First-principles data

| formula | case | functional | remark | result |
|---|---|---|---|---|
| amorphous InGaZnO4 of low density (5.24 g/cm³) | O atom (bonded to 1 In and 2 Ga at 1.85 to 2.18 Å), defect-free, quenched sample 4 | LAK on r2SCAN geometries | such values missed their lab check; a learned potential made the glass | ¹⁷O quadrupolar coupling constant C_Q 5.70 MHz |
| amorphous InGaO_x (In/Ga = 1/1) | O atom (bonded to 1 In and 2 Ga at 1.84 to 2.32 Å), quenched sample no. 3, free of defects | LAK on r2SCAN geometries | such values missed their lab check; a learned potential made the glass | ¹⁷O quadrupolar coupling constant C_Q 4.96 MHz |
| amorphous In2O3 | O atom (bonded to 4 In; 2.70 Å from the defect) at interstitial H (charge +1; as a hydroxyl; nearest metals In at 2.7 Å, In at 2.7 Å, In at 2.8 Å, In at 3.1 Å and In at 3.3 Å) | HSE06 on r2SCAN geometries | such values missed their lab check; a learned potential made the glass; includes a lasting rearrangement of the glass | ¹⁷O quadrupolar coupling constant C_Q 2.09 MHz |
| a-InGaZnO (In:Ga:Zn = 2:1:1) | O atom (bonded to 1 In and 2 Zn; 3.66 Å from the defect) at an O vacancy (charge +2; the missing O was bonded to 3 In and 1 Zn; nearest metals In at 2.2 Å, In at 2.6 Å, Zn at 2.7 Å, In at 2.7 Å and In at 3.3 Å) | HSE06 on r2SCAN geometries | such values missed their lab check; a learned potential made the glass; includes a lasting rearrangement of the glass | ¹⁷O quadrupolar coupling constant C_Q 4.44 MHz |
| amorphous In-Ga-Zn oxide (In:Ga:Zn = 5:1:6) | O atom (bonded to 1 Ga and 3 Zn; 3.61 Å from the defect) at interstitial H (charge -1; as a hydroxyl; nearest metals Zn at 2.3 Å, Zn at 2.4 Å, Zn at 2.8 Å, Zn at 2.8 Å and In at 2.8 Å) | HSE06 on r2SCAN geometries | such values missed their lab check; a learned potential made the glass; it may ionize in a larger cell; metals trap two of the electrons, and in HSE06 such forms are almost never as stable as charge +1; includes a lasting rearrangement of the glass | ¹⁷O quadrupolar coupling constant C_Q -3.44 MHz |
| amorphous In-Ga-Zn oxide (In:Ga:Zn = 1:1:2) | O atom (bonded to 1 In and 3 Zn; 3.41 Å from the defect) at an O vacancy holding two H (charge +2; as one H on metal and a hydroxyl; the missing O was bonded to 1 In, 1 Ga and 2 Zn; nearest metals In at 2.0 Å, Zn at 2.2 Å, Zn at 2.4 Å, Ga at 2.6 Å and Zn at 3.5 Å) | HSE06 on r2SCAN geometries | such values missed their lab check; a learned potential made the glass; includes a lasting rearrangement of the glass | ¹⁷O quadrupolar coupling constant C_Q -3.28 MHz |
| a-InGaZnO (In:Ga:Zn = 10:1:1) | O atom (bonded to 2 In, 1 Ga and 1 Zn at 1.88 to 2.15 Å), quenched sample no. 4, free of defects | LAK on r2SCAN geometries | such values missed their lab check; a learned potential made the glass | ¹⁷O quadrupolar coupling constant C_Q 2.25 MHz |
| amorphous InZnO_x (In/Zn = 1/5) | O atom (bonded to 1 In and 3 Zn; 3.91 Å from the defect) at interstitial H (charge +1; as a hydroxyl; nearest metals Zn at 2.5 Å, Zn at 2.5 Å, Zn at 2.6 Å, Zn at 2.7 Å and Zn at 2.8 Å) | LAK on r2SCAN geometries | such values missed their lab check; a learned potential made the glass; includes a lasting rearrangement of the glass | ¹⁷O quadrupolar coupling constant C_Q 1.86 MHz |
| a-InGaZnO (In:Ga:Zn = 4:1:1) | O atom (bonded to 3 In and 1 Zn at 2.01 to 2.41 Å), quenched sample no. 1, free of defects | HSE06 on r2SCAN geometries | such values missed their lab check; a learned potential made the glass | ¹⁷O quadrupolar coupling constant C_Q 1.67 MHz |
| a-InGaZnO (In:Ga:Zn = 3:1:1) | O atom (bonded to 4 In; 3.74 Å from the defect) at interstitial H (charge +1; as a hydroxyl; nearest metals Zn at 2.4 Å, Zn at 2.4 Å, In at 2.6 Å, Zn at 2.8 Å and Zn at 2.9 Å) | DFT-r2SCAN | such values missed their lab check; a learned potential made the glass | ¹⁷O quadrupolar coupling constant C_Q 3.07 MHz; asymmetry ηQ of the quadrupole coupling tensor 0.66 |